Calculated properties

r²SCAN with spin–orbit coupling gives CsRbK2I4 (space group #10) a spin splitting ΔEVB of 0.00 meV, a valence-band spin-splitting strength αv of 0.00 eV Å, a magnitude of the conduction-band spin splitting of 0.00 meV and a conduction band spin splitting parameter αc of 0.00 eV Å.
r²SCAN with spin–orbit coupling predicts that K9BiP4S16 (space group P21212) has a spin splitting ΔEVB of 0.00 meV, a magnitude of the conduction-band spin splitting of 21 meV and a conduction band spin splitting parameter αc of 0.16 eV Å.
r²SCAN with spin–orbit coupling gives SrAg2F4 (space group #12) a spin splitting ΔEVB of 0.00 meV, a valence-band spin-splitting strength αv of 0.00 eV Å, a magnitude of the conduction-band spin splitting of 0.00 meV and a conduction band spin splitting parameter αc of 0.00 eV Å.
r²SCAN with spin–orbit coupling predicts that Na2CdSnSe4 (space group #82) has a spin splitting ΔEVB of 6 meV, a valence-band spin-splitting strength αv of 0.16 eV Å and a magnitude of the conduction-band spin splitting of 0.00 meV.
r²SCAN with spin–orbit coupling predicts that Cs6ICl5 (space group #12) has a spin splitting ΔEVB of 0.00 meV, a valence-band spin-splitting strength αv of 0.00 eV Å, a magnitude of the conduction-band spin splitting of 0.00 meV and a conduction band spin splitting parameter αc of 0.00 eV Å.
r²SCAN with spin–orbit coupling gives NaLa5Se8 (space group #82) a spin splitting ΔEVB of 0.00 meV and a magnitude of the conduction-band spin splitting of 0.00 meV.
r²SCAN with spin–orbit coupling predicts that Li3Ca3Bi2Sb (space group #189) has a spin splitting ΔEVB of 0.00 meV and a magnitude of the conduction-band spin splitting of 0.00 meV.
r²SCAN with spin–orbit coupling predicts that Hg2Ta2F11 (space group #15) has a spin splitting ΔEVB of 0.00 meV, a valence-band spin-splitting strength αv of 0.00 eV Å, a magnitude of the conduction-band spin splitting of 0.00 meV and a conduction band spin splitting parameter αc of 0.00 eV Å.
r²SCAN with spin–orbit coupling gives alpha-phosphorus(V) nitride (space group #15) a spin splitting ΔEVB of 0.00 meV, a valence-band spin-splitting strength αv of 0.00 eV Å, a magnitude of the conduction-band spin splitting of 0.00 meV and a conduction band spin splitting parameter αc of 0.00 eV Å.
r²SCAN with spin–orbit coupling gives α-caesium perrhenate a spin splitting ΔEVB of 0.00 meV, a valence-band spin-splitting strength αv of 0.00 eV Å, a magnitude of the conduction-band spin splitting of 0.00 meV and a conduction band spin splitting parameter αc of 0.00 eV Å.
r²SCAN with spin–orbit coupling predicts that YSnO2N (space group #185) has a spin splitting ΔEVB of 0.00 meV and a magnitude of the conduction-band spin splitting of 0.00 meV.
r²SCAN with spin–orbit coupling gives Cs2AuHCl6 (space group I4/mmm) a spin splitting ΔEVB of 0.00 meV, a valence-band spin-splitting strength αv of 0.00 eV Å, a magnitude of the conduction-band spin splitting of 0.00 meV and a conduction band spin splitting parameter αc of 0.00 eV Å.
r²SCAN with spin–orbit coupling gives RbAg2Hg2F7 (space group #71) a spin splitting ΔEVB of 0.00 meV, a valence-band spin-splitting strength αv of 0.00 eV Å, a magnitude of the conduction-band spin splitting of 0.00 meV and a conduction band spin splitting parameter αc of 0.00 eV Å.
r²SCAN with spin–orbit coupling gives Y2O2(CN2) (yttrium oxide carbodiimide) (space group #164) a spin splitting ΔEVB of 0.00 meV, a valence-band spin-splitting strength αv of 0.00 eV Å, a magnitude of the conduction-band spin splitting of 0.00 meV and a conduction band spin splitting parameter αc of 0.00 eV Å.
r²SCAN with spin–orbit coupling gives C4SBr4 (space group #7) a spin splitting ΔEVB of 5 meV, a valence-band spin-splitting strength αv of 0.10 eV Å, a magnitude of the conduction-band spin splitting of 7 meV and a conduction band spin splitting parameter αc of 0.08 eV Å.
r²SCAN with spin–orbit coupling predicts that Tl2PdF6 (space group #164) has a spin splitting ΔEVB of 0.00 meV, a valence-band spin-splitting strength αv of 0.00 eV Å, a magnitude of the conduction-band spin splitting of 0.00 meV and a conduction band spin splitting parameter αc of 0.00 eV Å.
r²SCAN with spin–orbit coupling predicts that Cs4RbK3H8 (space group R-3m) has a spin splitting ΔEVB of 0.00 meV, a valence-band spin-splitting strength αv of 0.00 eV Å, a magnitude of the conduction-band spin splitting of 0.00 meV and a conduction band spin splitting parameter αc of 0.00 eV Å.
r²SCAN with spin–orbit coupling gives CaReO4Cl (space group #12) a spin splitting ΔEVB of 0.00 meV, a valence-band spin-splitting strength αv of 0.00 eV Å, a magnitude of the conduction-band spin splitting of 0.00 meV and a conduction band spin splitting parameter αc of 0.00 eV Å.
r²SCAN with spin–orbit coupling predicts that AcGaWO6 (space group #149) has a spin splitting ΔEVB of 170 meV, a magnitude of the conduction-band spin splitting of 3 meV and a conduction band spin splitting parameter αc of 0.12 eV Å.
r²SCAN with spin–orbit coupling gives C20H13BrO5 (space group #2) a spin splitting ΔEVB of 0.00 meV, a valence-band spin-splitting strength αv of 0.00 eV Å, a magnitude of the conduction-band spin splitting of 0.00 meV and a conduction band spin splitting parameter αc of 0.00 eV Å.
r²SCAN with spin–orbit coupling predicts that YAuOTe (space group #129) has a spin splitting ΔEVB of 0.00 meV, a valence-band spin-splitting strength αv of 0.00 eV Å, a magnitude of the conduction-band spin splitting of 0.00 meV and a conduction band spin splitting parameter αc of 0.00 eV Å.
r²SCAN with spin–orbit coupling predicts that CaGeO3 (calcium metagermanate) (space group #88) has a spin splitting ΔEVB of 0.00 meV, a valence-band spin-splitting strength αv of 0.00 eV Å, a magnitude of the conduction-band spin splitting of 0.00 meV and a conduction band spin splitting parameter αc of 0.00 eV Å.
r²SCAN with spin–orbit coupling gives beta-uranyl dihydroxide a spin splitting ΔEVB of 0.00 meV, a valence-band spin-splitting strength αv of 0.00 eV Å, a magnitude of the conduction-band spin splitting of 0.00 meV and a conduction band spin splitting parameter αc of 0.00 eV Å.
r²SCAN with spin–orbit coupling gives C2H3KN4O4 (space group #14) a spin splitting ΔEVB of 0.00 meV, a valence-band spin-splitting strength αv of 0.00 eV Å, a magnitude of the conduction-band spin splitting of 0.00 meV and a conduction band spin splitting parameter αc of 0.00 eV Å.